With RPBE//r2SCAN+rVV10, we obtain for the reaction O-Hf(NEt2)3* → O-Hf(NHEt)(NEt2)2* + CH2=CH2 (alkene elimination; following O-H* + Hf(NEt2)4 → O-Hf(NEt2)3* + HNEt2; the grafted Hf is bonded to one O and one OH of the surface) on OH-terminated α-cristobalite SiO2(101), 4.9 single SiOH/nm² (1.63 nm² surface cell) (remark: not checked against measurements) an activation barrier (from an intermediate) of 2.36 eV and a reverse barrier (from an intermediate) of 1.23 eV.